crystal; space group; system; theory; remark; surface energy per unit area [J/m^2]
TlRh2O4; Pnma; (100) surface; DFT (r2SCAN); perhaps lowered by a distortion; 0.6
Cd₄Ca₇Sb₄Te₅(01-18) surface; P-3m1; -; r2SCAN+rVV10; -; 0.6
GaTeI(100) surface; P2₁/c; -; r2SCAN+D4; -; 0.1
Pb₃K₂O₄(001) surface; P1; -; DFT (r2SCAN); may be polar; 0.4
ZrSc₃N₄(201) surface; Cmmm; -; r2SCAN+rVV10; -; 1.7
Mg3V2O8; Cmce; (110) surface; r2SCAN+rVV10; -; 1.2
Ga₂Sr₅Ge(102) surface; I4/mcm; -; DFT (r2SCAN); -; 0.5
AlIn₂I₅(310) surface; C2/m; -; DFT (r2SCAN); perhaps lowered by a distortion; 0.1
GaSr₄NaAs₂Te₃(001) surface; Cccm; -; r2SCAN+rVV10; may be polar; 0.5
ordered HfRu₂Sn₀.₅Si₀.₅(111) surface; P4/mmm; -; DFT (r2SCAN); -; 2.5
Sn₅In₂Ni₂Nd₃(110) surface; Cmmm; no spin; DFT (r2SCAN); -; 0.8
Pd₃CaN(110) surface; Pm-3m; -; DFT (r2SCAN); -; 1.2